## Si(100)-(2×1):F with one F per dimer atom, etch step (*Ge)(*Si)(*SiF)SiF + HF(g) → (*Si)(*SiF)SiF2 + *GeH (HF breaking the Si-Ge back bond; Ge in place of one of the site's Si neighbours), in-plane cell area of 1.18 nm²
r2SCAN+rVV10 results
transition-state shift in the cell's outward dipole moment, referenced to the surface before the step: 0.07 e Å
Hirshfeld charge on the reacting Ge atom at the transition state: -0.07 e
Hirshfeld charge on the reacting Si atom at the transition state: 0.25 e
Hirshfeld charge on the reacting F atom at the transition state: -0.05 e
Hirshfeld charge on the reacting H atom at the transition state: 0.11 e
μ_⊥(products adsorbed) − μ_⊥(initial surface) per cell, positive toward the vacuum: -0.04 e Å